Calculations on a nearest-neighbor N_O–Si_Hf pair in ordered Hf0.5Zr0.5O2 (Pc) (polar orthorhombic phase, Hf and Zr in alternate (001) planes, charge +2, at a 4-fold site of O, C1 symmetry, local vibrational mode: the 2nd highest of 4) with r²SCAN (remark: its lab check passed, but had no case like this) yield an isotopic shift Δν in the harmonic approximation (³⁰Si relative to ²⁸Si at the Si atom of the defect) of -11.9 cm⁻¹ and a harmonic isotopic shift on replacing ¹⁶O with ¹⁸O at a site 1.64 Å from the defect's Si of -15.6 cm⁻¹. With PBEsol ΔSCF on r²SCAN+rVV10 geometries, we obtain for a C atom (in a molecule with no bond to the surface; bonded to 3 H and C; one of 3 alike) of intact adsorbed tBuNH2 on amorphous SiO2 surface at a coverage of 4.1 OH per nm² (adsorbate coverage of 0.69 per nm²) (remark: its lab check passed, but had no case like this; one small patch, and a learned potential made the glass; the surface is metastable, as it has a lower form; at best metastable, as a reacted form is lower) a binding energy E_b of the carbon 1s level with respect to the vacuum level of the surface without adsorbates (calibrated to one measured line) of 290.01 eV. With rev-vdW-DF2, we obtain for OH adlayer on the Rh(100) surface (A = 1.16 nm²) a work function at a coverage of 10.3 per nm² of 4.71 eV, a mean atoms-in-molecules (Bader) net charge per adsorbate at 10.3 per square nanometre of -0.42 e, a work function at a coverage of 12.0 per nm² of 4.61 eV, a mean atoms-in-molecules (Bader) net charge per adsorbate at 12.0 per square nanometre of -0.41 e, a work function at a coverage of 13.8 per nm² of 4.52 eV and a mean atoms-in-molecules (Bader) net charge per adsorbate at 13.8 per square nanometre of -0.41 e. With r²SCAN+rVV10 with HSE06 band edges, we obtain for Cu on Sb's site in orthorhombic Sb2Se3 (Pnma) (on the 4c site with 5 Se neighbours at a mean 2.84 Å) (remark: a charge may not be stable; less sure for a partly filled d or f shell; a lower state may be missing; this method missed its lab check) a (2-/4-) transition level above the valence band of 1.32 eV and a (2-/4-) transition level below the conduction band of 0.09 eV. With r²SCAN, we obtain for Ga2O3 (gallium sesquioxide) (R-3c) (α-Al2O3-type structure) a QTAIM atomic charge of Ga surrounded by 6 O of 1.98 e and a QTAIM atomic charge of O surrounded by 4 Ga of -1.32 e. Calculations on Hf(N(CH3)2)3(NH)* ⟶ Hf(N(CH3)2)3* + NH* at the Hf/N-terminated HfN(100) surface with r²SCAN+rVV10//rev-vdW-DF2 (remark: the same calculation in rev-vdW-DF2 missed its lab check) yield an activation barrier relative to the adsorbed reactant of 2.17 eV. With RPBE on r²SCAN geometries, we obtain for the point defect Bi_Si in TaSi2 (tantalum disilicide) (P6222) (remark: not checked against measurements) a Bi impurity formation energy, referenced to bulk Bi and bulk Si of 3.46 eV. With HSE06 on r²SCAN geometries, we obtain for an In atom (bonded to 6 O; 3.71 Å from the defect) at interstitial H (charge -1; as H on metal; nearest metals Ga at 1.6 Å, Ga at 1.9 Å, Ga at 2.6 Å, Ga at 2.9 Å and Ga at 3.0 Å) in amorphous InGaO_x (In/Ga = 1/5) (remark: such values missed their lab check, which had only other elements; a learned potential made the glass; usually not the lowest form at this charge; the sign means little, as η is near 1) a C_Q (e²qQ/h) of ¹¹⁵In of -282 MHz. Calculations on Zn/Zr co-substituted wurtzite Al0.75Sc0.25N with cation-site fractions of 4.17% Zn and 4.17% Zr (stress-free, one Al32Sc12Zr2Zn2N48 SQS, homogeneous ferroelectric reversal along the path through the layered-hexagonal nonpolar reference) with GGA-PBEsol (remark: not checked against measurements) yield a ferroelectric switching barrier of 70.1 meV per formula unit, a reaction energy of polarization switching, E_final − E_initial, without dopant rearrangement of 9.2 meV per formula unit and a spontaneous polarisation along c, taken as half the switched charge of 111.2 μC/cm2. With LAK on r²SCAN geometries, we obtain for a Zn atom (with a share of the trapped electrons; neighbours O at 1.96, 2.01 and 2.04 Å; nearest metal In at 2.61 Å; 1.57 Å from the defect) at an O vacancy (charge 0; the missing O was bonded to 1 In and 3 Zn; nearest metals Zn at 1.6 Å, In at 1.6 Å, Zn at 2.2 Å, Zn at 2.8 Å and In at 3.3 Å) in amorphous In-Zn oxide (In:Zn = 1:2) (remark: such values missed their lab check; a learned potential made the glass; it may ionize in a larger cell) a C_Q(⁶⁷Zn) of 13.8 MHz and an electric field gradient asymmetry parameter of 0.68. With HSE06 ΔSCF on r²SCAN geometries, we obtain for a nearest-neighbor Nb_Hf–N_i pair in m-hafnium(IV) oxide (charge +2, atom: Nb with 7 O at 2.03 to 2.19 Å and 1 N at 2.07 Å, part of the defect) (remark: such values missed their lab check, which had only other elements) a Nb 3d core-level binding energy shift relative to substitutional Nb on the Hf site in charge state +1 of -0.15 eV. Calculations on a nearest-neighbor O_N–Va_N pair in wurtzite gallium mononitride (P63mc) (charge +1, spin 1/2, about Cs symmetry, nucleus: Ga with 2 N at 1.96 Å and 1 O at 2.10 Å, with the most spin) with HSE yield a ⁶⁹Ga quadrupole coupling constant of 49.0 MHz, an asymmetry parameter η of 0.05, an atomic spin population (Voronoi partitioning) of 0.223 electrons, a s-orbital spin population in the atom's PAW sphere of 0.090 electrons, an atomic p spin population ρ_p (PAW sphere) of 0.062 electrons and a d contribution to the site's PAW-sphere spin magnetisation of 0.002 electrons. With r²SCAN+rVV10, we obtain for the ligand transfer F* + TiCl4 → Cl* + TiFCl3, which hands Cl to a top Ca atom (originally bonded to 7 F) on CaF2 (111) surface (cell area 1.52 nm²) (remark: not checked against measurements) a binding energy of the reactant on the surface before reaction (negative if bound) of -1.15 eV, an overall reaction energy, separated reactants to separated products of -0.40 eV, a reaction energy to the adsorbed products, referenced to the separated reactants, excluding desorption of -1.55 eV and an energy change on desorption of the gaseous product of 1.14 eV. With transition-state theory on HSE06-D3(BJ)//r²SCAN+rVV10, we obtain for the ligand transfer F* + B(CH3)3 → CH3* + BF(CH3)2, which hands CH3 to a top Zn atom (originally bonded to 5 F) on ZnF2 (110) surface (cell area 1.65 nm²) (remark: r2SCAN+rVV10 missed its lab check on barriers; the products lie above the transition state) a log10 of the rate constant (s⁻¹) from the adsorbed state at 150 °C of 0.4, a log10 of the rate constant (s⁻¹) from the adsorbed state at 250 °C of 2.7 and a log10 of the rate constant (s⁻¹) from the adsorbed state at 350 °C of 4.3. Calculations on the band of the Si-O stretch of OH bonded to Si (mixed with the motion of the slab's own bonds; 4 modes per cell) on Si(100)-(2×1), with one OH and one H on each dimer, and every OH on the same side of the row (1.2 nm² cell) with GGA-PBEsol yield an intensity-weighted band centre (harmonic) of 808 cm⁻¹. With ωB97X-D3(BJ), we obtain for the transition state of the gas-phase ligand exchange Si(CH3)3(N(CH3)2) + GeH4 → SiH(CH3)2(N(CH3)2) + GeH3CH3 (singlet path) a length of the breaking Si–C bond of 2.41 Å, a Mayer bond order of the breaking Si–C bond of 0.41, a length of the breaking Ge–H bond of 1.68 Å, a Mayer bond order of the breaking Ge–H bond of 0.44, a d(Si–H) of the forming bond of 1.64 Å and a Mayer's bond order for the nascent silicon-hydrogen bond of 0.46. With r²SCAN, we obtain for Cd on In's site in zinc-blende InP (F-43m) (in its lowest form at each charge) an Ω_rel for q = -1 with E_F at the valence-band maximum of -0.8 Å^3, a V_rel (q = -1, E_F = CBM) of -14.5 Å^3, a rate of change of the formation energy with equibiaxial tensile strain in (001), charge -1, Fermi level at the top of the valence band of 3 meV/% and a formation energy strain slope, uniaxial tension ∥ [110], q = -1, E_F − E_VBM = 0 of 2 meV/%. Calculations on RP-phase Sr5Sn4O13 (stress-free, space group Cmc21) with GGA-PBEsol (remark: not checked against measurements) yield a min. optical phonon freq. at Γ (44 atoms/cell, no NAC) of 55 cm⁻¹ and a max. optical phonon freq. at Γ (44-atom cell, no NAC) of 713 cm⁻¹. With binary-encounter-Bethe (BEB) theory on Hartree-Fock orbitals with an ωB97M-V threshold, we obtain for gaseous HfCpMe3 (name: (cyclopentadienyl)trimethylhafnium) (remark: not checked against measurements) a Maxwellian EII rate coefficient at kT_e = 2 eV of 9.1e-16 m³/s. With harmonic transition-state theory on optB88-vdW//rev-vdW-DF2, we obtain for the cleavage reaction N2H4(a) → 2 NH2(a) on the N(CH3)2-covered Mo(110) facet (4.5 N(CH3)2 per square nanometre) (A = 1.12 nm²) (remark: the same calculation in rev-vdW-DF2 missed its lab check on clean surfaces' barriers; the layer rearranges into a higher form than its reference, and a lower one may exist; the barrier may be too high, as the path starts above the reactants' lowest state) a log10 of the rate constant of the forward reaction in s⁻¹ at 200 °C of 4.0, a log10 of the rate constant of the forward reaction in s⁻¹ at 300 °C of 5.5, a log10 of the rate constant of the forward reaction in s⁻¹ at 400 °C of 6.5 and a log10(k_rev/s⁻¹) at 300 °C, per site at unit coverages of -19.7. Calculations on randomly placed W atoms on Al sites in NiAl (nickel monoaluminide) (Pm-3m) (2.8 defects per 100 lattice sites, i.e. 6% of the Al sublattice) with LDA on PBEsol geometries yield a Fermi-level DOS per atom of 0.43 states/(eV atom). With r²SCAN+rVV10, we obtain for the band of the umbrella of CH3 bonded to N (2 modes per cell) at the reacting site before the step SiMe3* → SiMe2* + Me* (earlier: SiMe3(NMe2) dissociates at its bond to NMe2) on Ru(0001) with no preadsorbed species (simulation cell of 1.0 nm²) (remark: such values missed their lab check in r2SCAN+rVV10) a lowest harmonic frequency in the band of 1423 cm⁻¹ and a highest harmonic frequency in the band of 1454 cm⁻¹. With r²SCAN, we obtain for an interstitial H atom near the interface of Al2SiO5 with GaN(0001) (depth 0.3 Å in GaN from interface 2 (N-polar (000-1) GaN/Al2SiO5), q = +1: bonded to 1 N, q = -1: bonded to 1 Si) (remark: one site in one model; shallow levels aren't counted) a charge state with the lowest formation energy at every Fermi level in the GaN gap of 1 e. With r²SCAN on r²SCAN+rVV10 geometries, we obtain for a Si atom (bonded to 4 Cl, and to O of the surface) of intact adsorbed SiCl4 on clean monoclinic ZrO2(-111) surface (adsorbate coverage of 0.75 per nm²) (remark: at best metastable, as a reacted form is lower) a Si Bader charge (ground state) of 2.93 e, a Bader charge on Si in the core-hole state, including the charge of the hole of 2.33 e and a change in adsorbate Bader electron population from the ground state to the core-hole state (overestimates electron transfer) of 0.30.